Calculated properties

Zr$_{5}$Sn$_{3}$Ge [P6$_{3}$/mcm] by r2SCAN meta-GGA -> energy release (−ΔE) on reactive uptake of F$_{2}$ 9.46 eV per molecule, relative mass taken up as F$_{2}$ in the first step 34.4 %
kappa-Hf$_{9}$Mo$_{4}$Si by r2SCAN meta-GGA -> energy release (−ΔE) on reactive uptake of F$_{2}$ 10.19 eV per molecule, relative mass taken up as F$_{2}$ in the first step 18.8 %
MnFeSi [Pnma] by r2SCAN meta-GGA -> energy release (−ΔE) on reactive uptake of F$_{2}$ 8.33 eV per molecule, relative mass taken up as F$_{2}$ in the first step 71.1 %